Simulation summary

PtPd<sub>2</sub>In (P4/mmm) by DFT (LDA) => E<sub>f</sub> -0.44 eV/atom
Hf<sub>5</sub>Ag (P4/mmm) by DFT (r2SCAN) => E<sub>f</sub> 0.00 eV/atom
ScInN<sub>2</sub> (R3m) by DFT-PBEsol => E<sub>f</sub> -0.87 eV/atom
TiSi4C5 (Imm2) by DFT (r2SCAN) => E<sub>f</sub> -0.28 eV/atom
MgMoAu2 (P4/mmm) by BLYP => E<sub>f</sub> -0.12 eV/atom
Zr<sub>2</sub>TiZn (P4<sub>2</sub>/mmc) by r2SCAN+SOC => E<sub>f</sub> -0.08 eV/atom
LiZrIrNi (F-43m) by SevenNet-l3i5 (machine-learned potential) => E<sub>f</sub> -0.44 eV/atom
PbZn3Te2Se2 (Cmm2) by hybrid DFT (HSE06) => E<sub>f</sub> -0.57 eV/atom